Simulation summary

half-Heusler SnNiZr in F4̄3m was studied in r²SCAN, where its shear modulus equals 81 GPa and its Young's modulus equals 202 GPa. Experiment gives it a shear modulus of 85 GPa (half-Heusler, isotropic polycrystal, printed as c44, RUS) and a Young's modulus of 241.1 GPa (half-Heusler, polycrystal, nanoindentation).